Computed values

## HI adsorbed on Si-terminated NiSi2(111)
optB88-vdW//rev-vdW-DF2 results
remark: the same calculation in rev-vdW-DF2 missed its lab check; some starts fell apart, so it may be short-lived
adsorption energy (negative if bound): -0.32 eV

## 4H-SiC, boron at the carbon position neighboring oxygen at the carbon position, 4H polytype, charge 0, spin 1/2, on the hexagonal site of C and the quasi-cubic site of C, about Cs symmetry
r2SCAN on HSE06 geometries results
net spin on all the B atoms: 0.00 electrons
net spin on all the C atoms: 0.19 electrons
net spin on all the O atoms: 0.11 electrons
net spin on all the Si atoms: 0.70 electrons